Calculated properties

compound; symmetry; method; plasma frequency [eV]; rms Fermi velocity [×10⁵ m/s]; resistivity times mean free path [×10⁻¹⁶ Ω m²]; lowest plasma frequency [eV]; highest plasma frequency [eV]; resistivity times mean free path along best axis [×10⁻¹⁶ Ω m²]
TaW; Cmmm; r²SCAN; 7.77; 7.15; 6.45; 7.70; 7.87; 6.16
AuPdSe2; R-3m, #166; r²SCAN; 3.93; 5.26; 17.6; 3.52; 4.64; 12.1
FeCeSiN; P4/nmm, #129; r²SCAN; 2.23; 1.90; 24.2; 1.66; 2.47; 19.3
IrBa3K3O8; R-3m, #166; r²SCAN; 1.07; 1.12; 51.7; 0.62; 1.24; 40.4